DFT results

α-cristobalite SiO₂(101) with 4.9 Q³ silanols/nm², surface O atom (bonded to H and Si, and to Hf of the adsorbate; level with the adsorbate-free surface's top heavy atom) beside the adsorbed product of the step Hf-O-H* + ZnEt2 → Hf-O-ZnEt* + C2H6 (earlier: HfCl4 binds at O-H and loses Cl as HCl, then H2O replaces the grafted group's Cl with OH, releasing HCl (three times)), surface concentration Γ = 0.61 nm⁻²
functional: PBEsol ΔSCF on r2SCAN+rVV10 geometries
remark: its lab check passed, but had no case like this; the product may have lower forms
oxygen 1s ionisation energy referred to the adsorbate-free surface's vacuum level after calibration against a single measured line: 539.48 eV
E_B(O 1s) − E_B(substrate O 1s): 1.54 eV

amorphous HfO2 with 6.7 OH per nm², O atom (bonded to C, and to 2 Hf of the surface) of intact adsorbed butanal, coverage 0.84 per nm²
functional: r2SCAN ΔSCF on r2SCAN+rVV10 geometries
remark: its lab check passed, but had no case like this; one small patch, and a learned potential made the glass; a bond of the surface opens
oxygen 1s ionisation energy referred to the adsorbate-free surface's vacuum level after calibration against a single measured line: 535.89 eV
E_B(O 1s) − E_B(substrate O 1s): 1.54 eV
ΔBE_initial(O 1s) vs. substrate peak: 0.87 eV
O 1s core-level shift from the substrate line (final-state part only): 0.67 eV